First-principles data

crystal & symmetry & system & method & theoretical band gap [eV] \\
\hline
C$_6$H$_5$NTe$_3$ & P2$_1$/m & pressurized to 1 GPa & HSE06+D3(BJ) & 0.0 \\
Bi1 Sb3 Y4 & Cmmm & pressurized to 2 GPa & PBEsol & 0.0 \\
In1 Mg1 O6 Sc1 Si1 & R3 & at the lattice parameters of MgAlInSiO$_6$ & r2SCAN & 4.4 \\
Y3AlTe6 & R-3 & - & evGW@r²SCAN & 1.5 \\